First-principles data

monoclinic ordered Bi2Te0.5S2.5 (C2/m) was studied in r2SCAN + spin-orbit coupling (remark: The undoped crystal's own electrons and holes change the coefficient by 10 μV/K or more up to 10¹⁸ per cm³ at 300 K, up to 10²⁰ at 600 K and up to 10²⁰ at 900 K, and the second set's often at heavier doping and lower temperature too. Those values, of which some even have their sign reversed, hang on the gap, and on giving electrons and holes the same relaxation time. r2SCAN usually makes a gap too narrow. HSE06 gives these bands a gap of 0.33 eV), where its Seebeck coefficient S of the undoped material at 300 K equals -215 μV/K, its Seebeck coefficient S of the undoped material at 600 K equals -142 μV/K and its Seebeck coefficient S of the undoped material at 900 K equals -123 μV/K.